We ran RPBE on atomic hydrogen on the bare Ti(0001) surface (coverage of 0.84 nm⁻²) (remark: the slab's magnetism is unchecked) and found that its shortest interfacial H-Ti bond, adsorbate H to substrate Ti is 2.00 Å.